First-principles data

Ni5Ti in #12 was studied in r2SCAN, where its crystal density equals 8.526 g/cm^3, its average distance from each atom to its closest neighbor equals 2.469 Å, its a equals 7.936 Å, its lattice parameter b equals 3.530 Å, its unit cell dimension c equals 5.009 Å and its conventional unit cell angle β equals 108.7 deg.
Li10O9Zn4 in #137 (under biaxial strain of +1% in the (001) plane) was studied in PBEsol, where its hole conductivity effective mass (directional harmonic mean) equals 1.714 mₑ, its strain energy equals 1.090 meV per atom and its average in-plane normal stress (+ tensile, − compressive) equals 1.839 GPa.
Within PBEsol, As2Hf3Sb2Zr in #164 is found to have a V/N of 21.3 A^3/atom.
Within PBEsol, Al3B2N6Y in #156 (under 10 GPa pressure) is found to have a V/N of 9.5 A^3/atom.
C4Cl6Ge2O4Ru in #14 (under 4 GPa pressure) was studied in r2SCAN+D3(BJ), where its calculated minimum direct band gap equals 3.543 eV.
Within vdW-DF-cx, NbS2 in Fmm2 is found to have a DOS near EF (about ±0.2 eV) of 0.916 states/eV per atom and an avg. Fermi velocity vF of 2.384 10⁵ m/s.
Within SevenNet-0 (machine-learned potential), Pd4Ag2Au in Immm (remark: without LO-TO splitting) is found to have a highest optical phonon frequency at Γ of 168 cm⁻¹.
Within r2SCAN, CdCu7 in #225 is found to have a V/N of 12.6 A^3/atom.
2H-CuO2Sc in #194 (-0.75% axial strain in the [0001] direction) was studied in MACE-MPA-0 (machine-learned potential), where its strain energy equals 0.621 meV per atom and its σ_uniaxial (tensile > 0) equals -2.043 GPa.
Within HSE06, rock-salt YN in Fm-3m (+1.6% biaxial strain in the (110) plane, other dimensions held) is found to have a minimum optical phonon frequency ω_min at the Γ point (imaginary modes negative) of 165.7 cm⁻¹.
Au4Mg3Nb in #123 was studied in PBEsol, where its minimum optical phonon frequency ω_min at the Γ point (imaginary modes negative) equals 48.26 cm⁻¹.
Within WC, MoS4Sn in #51 (remark: doubtful: the cell's symmetry or starting geometry may have kept it from a lower structure) is found to have a formation energy from the elements of -0.45 eV per atom.
Within PBEsol, Cu4NbRu2Ta in #25 is found to have a V/N of 13.4 A^3/atom.
In4NAs3 in Pmm2 (+0.75% biaxial strain in the (001) plane) was studied in SevenNet-0 (machine-learned potential), where its V/N equals 26.1 A^3/atom.
Within TASK, Al2As5B4P in #8 is found to have a me* of 0.29 mₑ.
N5Ti4Zr in #139 was studied in SevenNet-0 (machine-learned potential), where its B0 equals 291 GPa.